Q: What does DFT-r2SCAN give for Sc<sub>2</sub>Ir<sub>3</sub>Pb<sub>2</sub> (R3m)?
A: The D<sub>calc</sub> is 13.36 g cm⁻³, the average nearest-neighbor distance is 2.762 Å, the lattice parameter along the a axis is 4.583 Å, the unit-cell edge length c is 22.15 Å and the average Pb-site bond length (first coordination sphere) is 2.935 Å.

Q: What does DFT-PBEsol give for HfFe<sub>2</sub>Al (Fm-3m)?
A: The magnetic moment is 0.21 Bohr magnetons per atom.

Task: estimate the DD-r2SCANH result for C6H11NO5 (P1) (+1.5% uniaxial strain along [010], other dimensions held).
Answer: calculated bandgap energy 9.25 eV

Task: estimate the r2SCAN+rVV10 result for TiV<sub>4</sub>Mo (Cmmm).
Answer: average volume per atom 14.1 Å³ per atom